| formula | system | theory | remark | result |
|---|---|---|---|---|
| a-SiO<sub>2</sub> with 4.1 OH/nm² | reaction O-Si(SiCl3)Cl2* + H2O → O-Si(SiCl3)Cl(OH)* + HCl (co-reactant's ligand exchange; following O-H* + Si2Cl6 → O-Si(SiCl3)Cl2* + HCl; the grafted Si is bonded to one O of the surface; SiCl3 = trichlorosilyl), lateral cell area of 1.45 nm² | transition-state theory on ωB97M-V//r²SCAN+rVV10 | r2SCAN+rVV10 missed its lab check on barriers; a higher saddle may lie on the way; one patch of a glass that a learned potential made | log10 of the rate constant of crossing the barrier in s⁻¹ (from the adsorbed state, 300 °C) 6.0; log10 of the rate constant of crossing the barrier in s⁻¹ (from the adsorbed state, 400 °C) 6.7 |
| otherwise H-covered (0001) surface of 4H-SiC | reaction PH2* → PH* + H* (decomposition of an adsorbed fragment; the group's H moves to a surface Si atom that is two bonds from its site) at two neighbouring top atoms (Si-PH2 and bare Si), lateral cell area of 0.98 nm² | transition-state theory on rev-vdW-DF2//r²SCAN+rVV10 | r2SCAN+rVV10 missed its lab check on barriers | log10 of the rate constant of crossing the barrier in s⁻¹ (1100 °C) 11.8; log10 of the rate constant of crossing the barrier in s⁻¹ (1350 °C) 12.0; log10 of the rate constant of crossing the barrier in s⁻¹ (1600 °C) 12.1 |
| H-terminated Si(001)-(2×1) | reaction Si2H6(g) + H* → Si2H5* + H2(g) (exchange with a surface group; the molecule's Si atom gives one of its own H atoms to the leaving group, and takes the surface's) at a surface Ge atom next to Si, lateral cell area of 2.36 nm² | transition-state theory on r²SCAN+rVV10 | not checked against measurements | log10 of the rate constant of crossing the barrier in s⁻¹ (from the adsorbed state, 800 °C) 4.1 |
| Si(100)-2×1 with both atoms of every dimer capped by a single H | reaction Si-H* + MoCl5 → Si-MoCl4* + HCl (ligand exchange on a hydrogen-ended surface), lateral cell area of 1.18 nm² | transition-state theory on rev-vdW-DF2//r²SCAN+rVV10 | not checked against measurements | log10 of the rate constant of crossing the barrier in s⁻¹ (from the adsorbed state, 300 °C) 6.7; log10 of the rate constant of crossing the barrier in s⁻¹ (from the adsorbed state, 400 °C) 7.6 |
| a-Si<sub>3</sub>N<sub>4</sub> surface model with 4.3 NH<sub>2</sub> sites and 4.3 NH sites per nm² | etch step (*N)SiF3 + HF(g) + H2O(g) → *NH + H2O(g) + SiF4(g) (HF breaking the last Si-N back bond, with H2O as the proton's relay; once the site has reacted with 2 HF; the site also has a dative bond to *NH2), reacting Si initially bonded to three F (1.61, 1.61, 1.63 Å) and two N (1.72, 2.15 Å), breaking the 1.72 Å bond, cell area 1.16 nm² | transition-state theory on RPBE//r²SCAN+rVV10 | r2SCAN+rVV10 missed its lab check on barriers; a higher saddle may lie on the way; its edge-sharing tetrahedra may be unusually reactive; one patch of a glass that a learned potential made; one site of one small amorphous model; the surface is metastable, as it has a lower form | log10 of the rate constant of crossing the barrier in s⁻¹ (from the adsorbed state, 25 °C) -13.9; log10 of the rate constant of crossing the barrier in s⁻¹ (from the adsorbed state, 250 °C) -3.0; log10 of the rate constant of crossing the barrier in s⁻¹ (from the adsorbed state, 600 °C) 2.8 |
| Co(0001) with a terrace I density of 1.2 per nm² | etch step *CoI + *I → CoI2(g) (the Co is an adatom, and takes I from the terrace), A = 0.84 nm² per surface cell | transition-state theory on r²SCAN+rVV10 | not checked against measurements; the products lie above the transition state | log10 of the rate constant of crossing the barrier in s⁻¹ (25 °C) 11.0; log10 of the rate constant of crossing the barrier in s⁻¹ (250 °C) 11.5; log10 of the rate constant of crossing the barrier in s⁻¹ (600 °C) 11.8 |
| H-terminated Ge(110) (one H per surface Ge atom) | etch step (*Ge)(*GeH)2GeH + HF(g) + NH3(g) → (*Ge)(*GeH)2GeF + H2(g) + NH3(g) (HF replacing H, with NH3 as the proton's relay), 1.36 nm² slab model | transition-state theory on rev-vdW-DF2//r²SCAN+rVV10 | r2SCAN+rVV10 missed its lab check on barriers | log10 of the rate constant of crossing the barrier in s⁻¹ (from the adsorbed state, 25 °C) -8.8; log10 of the rate constant of crossing the barrier in s⁻¹ (from the adsorbed state, 250 °C) 0.0; log10 of the rate constant of crossing the barrier in s⁻¹ (from the adsorbed state, 600 °C) 4.6 |
| clean silicon (001) 2×1 surface with one phosphorus atom in the nearest like top-layer site not bonded to the site | reaction AsH3(g) → AsH2* + H* (dissociative adsorption) at the two atoms of one dimer (bare Si and bare Si), lateral cell area of 2.36 nm² | transition-state theory on HSE06-D3(BJ)//r²SCAN+rVV10 | r2SCAN+rVV10 missed its lab check on barriers; the adsorbed state is at another site | log10 of the rate constant of crossing the barrier in s⁻¹ (from the adsorbed state, 400 °C) 7.8; log10 of the rate constant of crossing the barrier in s⁻¹ (from the adsorbed state, 600 °C) 8.9; log10 of the rate constant of crossing the barrier in s⁻¹ (from the adsorbed state, 800 °C) 9.6; log10 of the rate constant of crossing the barrier in s⁻¹ (from the adsorbed state, 1000 °C) 10.1 |